DFT results

Q: What does r2SCAN+rVV10 give for the reaction Zr(NMe2)2* + 2 F* → Zr vacancy + ZrF2(NMe2)2(g) at a top Zr atom (originally bonded to already come out onto the surface, 6.4 Å from its site, and has 6 F) on fluorinated m-ZrO2(-111), F areal density 18.0 × 10¹⁴ cm⁻² (rebuilt surface structure, A_cell = 1.33 nm²) (remark: not checked against measurements; includes a rearrangement of the surface; the surface has many rebuilt forms, and lower ones may exist; the surface is metastable, as it has a lower form)?
A: The E_des of the etch product is 3.18 eV.

Q: What does rev-vdW-DF2//r2SCAN+rVV10 give for the reaction HfI2* + 2 F* → Hf vacancy + HfF2I2(g) at a top Hf atom (originally bonded to 6 F) on amorphous HfF4 (a-HfF4) (in-plane supercell area: 1.39 nm2) (remark: not checked against measurements; one site of one small amorphous model)?
A: The E_des of the etch product is 2.10 eV.

Task: estimate the RPBE//r2SCAN+rVV10 result for the reaction Mg(NMe2)* + Cl* → Mg vacancy + MgCl(NMe2)(g) at a top Mg atom (originally bonded to 5 Cl) on (10-14) facet of MgCl2 (in-plane supercell area: 1.56 nm2) (remark: not checked against measurements).
Answer: E_des of the etch product 2.20 eV

Task: estimate the ωB97M-V//r2SCAN+rVV10 result for the reaction NiBr2* → Ni vacancy + NiBr2(g) at a top Ni atom (originally bonded to 5 Cl) on (10-14) facet of NiCl2 (in-plane supercell area: 1.44 nm2) (remark: not checked against measurements).
Answer: E_des of the etch product 3.44 eV

Q: What does r2SCAN+rVV10 give for the reaction Ga(acac)* + 2 F* → Ga vacancy + GaF2(acac)(g) at a top Ga atom (originally bonded to 5 F) on GaF3(01-12), fivefold site (in-plane supercell area: 2.01 nm2) (remark: not checked against measurements)?
A: The E_des of the etch product is 4.90 eV.

Q: What does RPBE//r2SCAN+rVV10 give for the reaction Co(PF3)2* → Co(PF3)2(g) at the added Co atom (originally bonded to 3 Co) on adatom-bearing Co(0001) (in-plane supercell area: 1.31 nm2) (remark: not checked against measurements; a state may be metastable)?
A: The E_des of the etch product is 2.15 eV.

Task: estimate the RPBE//r2SCAN+rVV10 result for the reaction Zr(hfac)* + 3 F* → Zr vacancy + ZrF3(hfac)(g) at a top Zr atom (originally bonded to 6 F) on (-111) crystal plane of beta-phase ZrF4, as a surface (in-plane supercell area: 1.80 nm2) (remark: not checked against measurements).
Answer: E_des of the etch product 0.11 eV

Task: estimate the r2SCAN+rVV10 result for the reaction Hf(acac)3* + F* → HfF(acac)3(g) at the added Hf atom (originally bonded to 6 F) on HfF4(100) carrying one additional HfF4 formula unit (in-plane supercell area: 1.52 nm2) (remark: not checked against measurements; a state may be metastable; crowded by its periodic images).
Answer: E_des of the etch product 3.70 eV

Q: What does r2SCAN+rVV10 give for the reaction Y(CH3)3* → Y vacancy + Y(CH3)3(g) at a top Y atom (originally bonded to 8 F) on YF3(010) (1.66 nm² cell) (remark: not checked against measurements)?
A: The E_des of the etch product is 5.04 eV.

Q: What does ωB97M-V//r2SCAN+rVV10 give for the reaction Ni(acnac)2* + 2 H* (on O) → Ni vacancy holding 2 H + Ni(acnac)2(g) (acnac = 4-iminopent-2-en-2-olate) at a top Ni atom (originally bonded to 5 O) on bare NiO(100) (1.38 nm² cell) (remark: not checked against measurements)?
A: The E_des of the etch product is 2.83 eV.

Q: What does ωB97M-V//r2SCAN+rVV10 give for the reaction AlBr* + 2 F* → Al vacancy + AlF2Br(g) at a top Al atom (originally bonded to 2 O and 2 F) on non-crystalline Al2O3 with 7.2 F atoms per square nanometre (in-plane supercell area: 1.11 nm2) (remark: not checked against measurements; one patch of a glass that a learned potential made; the surface is metastable, as it has a lower form)?
A: The E_des of the etch product is 3.16 eV.

Task: estimate the ωB97M-V//r2SCAN+rVV10 result for the reaction Sc(OCH3)* + 2 F* → Sc vacancy + ScF2(OCH3)(g) at a top Sc atom (originally bonded to 5 F) on ScF3(100), fivefold site (in-plane supercell area: 1.62 nm2) (remark: not checked against measurements; the vacancy's form may be peculiar to r2SCAN+rVV10).
Answer: E_des of the etch product 5.67 eV

Task: estimate the r2SCAN+rVV10 result for the reaction AlCl3* → Al vacancy + AlCl3(g) at a top Al atom (originally bonded to 5 F) on amorphous AlF3 (a-AlF3) (in-plane supercell area: 1.39 nm2) (remark: not checked against measurements; a state may be metastable; one site of one small amorphous model).
Answer: E_des of the etch product 3.34 eV

Q: What does r2SCAN+rVV10 give for the reaction Co(acac)2* → Co vacancy + Co(acac)2(g) at a top Co atom (originally bonded to 5 Cl) on (10-14) facet of CoCl2 (in-plane supercell area: 1.49 nm2) (remark: not checked against measurements; another spin state is close in energy)?
A: The E_des of the etch product is 1.90 eV.

Task: estimate the RPBE//r2SCAN+rVV10 result for the reaction Hf(CH3)3* + Cl* → Hf vacancy + HfCl(CH3)3(g) at a top Hf atom (originally bonded to 4 O and 3 Cl) on HfO2(-111) (monoclinic, chlorinated surface, 9.2 Cl/nm²) (in-plane supercell area: 1.31 nm2) (remark: not checked against measurements; includes the strain of a crowded layer; may include a rearrangement of the surface).
Answer: E_des of the etch product -0.50 eV

Task: estimate the HSE06-D3(BJ)//r2SCAN+rVV10 result for the reaction La(N2H4)* + 3 F* → La vacancy + LaF3(N2H4)(g) at a top La atom (originally bonded to 9 F) on (0001) facet of LaF3 (in-plane supercell area: 1.33 nm2) (remark: not checked against measurements).
Answer: E_des of the etch product 5.89 eV

Task: estimate the rev-vdW-DF2//r2SCAN+rVV10 result for the reaction Sn(hfac)3* + F* → Sn vacancy + SnF(hfac)3(g) at a top Sn atom (originally bonded to 5 O and 1 F) on fluorine-terminated rutile SnO2(110) at 9.3 F nm⁻² (in-plane supercell area: 1.29 nm2) (remark: not checked against measurements; a state may be metastable; crowded by its periodic images; sensitive to the slab's thickness).
Answer: E_des of the etch product 2.34 eV

Q: What does rev-vdW-DF2//r2SCAN+rVV10 give for the reaction Zn(py)* + 2 F* → Zn vacancy + ZnF2(py)(g) (py = pyridine) at a top Zn atom (originally bonded to 4 F and 1 O) on fluorinated hexagonal wurtzite (P6_3mc) ZnO(10-10) with 11.9 F/nm² (in-plane supercell area: 1.34 nm2) (remark: not checked against measurements; a state may be metastable; the surface is metastable, as it has a lower form)?
A: The E_des of the etch product is 2.19 eV.

Q: What does rev-vdW-DF2//r2SCAN+rVV10 give for the reaction Zr(C2H5)* + 3 F* → Zr vacancy + ZrF3(C2H5)(g) at a top Zr atom (originally bonded to already come out onto the surface, 6.4 Å from its site, and has 6 F) on fluorinated m-ZrO2(-111), F areal density 18.0 × 10¹⁴ cm⁻² (rebuilt surface structure, A_cell = 1.33 nm²) (remark: not checked against measurements; includes a rearrangement of the surface; the surface has many rebuilt forms, and lower ones may exist; the surface is metastable, as it has a lower form)?
A: The E_des of the etch product is 1.72 eV.

Q: What does r2SCAN+rVV10 give for the reaction In(NMe2)2* + F* → In vacancy + InF(NMe2)2(g) at a top In atom (originally bonded to 6 F) on InF3(01-12) (1.17 nm² cell) (remark: not checked against measurements)?
A: The E_des of the etch product is 4.92 eV.

Q: What does HSE06-D3(BJ)//r2SCAN+rVV10 give for the reaction Ga(DME)* + 3 F* → Ga vacancy + GaF3(DME)(g) (DME = 1,2-dimethoxyethane) at a top Ga atom (originally bonded to 3 F and 2 O) on (010) surface of fluorinated β-Ga2O3, 11.6 F atoms/nm² (in-plane supercell area: 1.37 nm2) (remark: not checked against measurements; the surface is metastable, as it has a lower form)?
A: The E_des of the etch product is 4.87 eV.

Task: estimate the r2SCAN+rVV10 result for the reaction HfCl2* + 2 F* → Hf vacancy + HfF2Cl2(g) at a top Hf atom (originally bonded to 6 F) on amorphous HfOF2 (a-HfOF2) (in-plane supercell area: 1.39 nm2) (remark: not checked against measurements; one site of one small amorphous model).
Answer: E_des of the etch product 2.94 eV

Task: estimate the r2SCAN+rVV10 result for the reaction Al(hfac)* + 2 F* → Al vacancy + AlF2(hfac)(g) at a top Al atom (originally bonded to 4 F and 2 O) on amorphous AlOF (in a rebuilt form of the surface, 1.39 nm² cell) (remark: not checked against measurements; a state may be metastable; one site of one small amorphous model).
Answer: E_des of the etch product 4.98 eV

Task: estimate the HSE06-D3(BJ)//r2SCAN+rVV10 result for the reaction Sn(hfac)* + 3 F* → Sn vacancy + SnF3(hfac)(g) at a top Sn atom (originally bonded to 6 F) on (001) facet of SnF4 (in-plane supercell area: 1.65 nm2) (remark: not checked against measurements).
Answer: E_des of the etch product 3.72 eV